Computed values

Within WC, Ga2Al2As3Sb (space group Fmm2) is found to have a theoretical band gap of 0.7 eV.
CsCaP (space group P4/nmm) (+0.5% biaxial strain in the (001) plane) was studied in SCAN0, where its theoretical band gap equals 3.2 eV.
CsRbLiRhBr6 (space group P3m1, trigonal) was studied in HSE, where its theoretical band gap equals 3.1 eV.
Ti2Pt2GeSi (space group R3m, rhombohedral) (-0.75% uniaxial deformation along [0001]) was studied in DD-RSH-CAM, where its theoretical band gap equals 1.4 eV.